1. Sn2SeSTe2, sheet: RPBE+D3 (remark: doubtful: it includes the strain energy of another functional's geometry) energy of mixing from SnSeTe and SnSTe as such sheets 2.029 meV/atom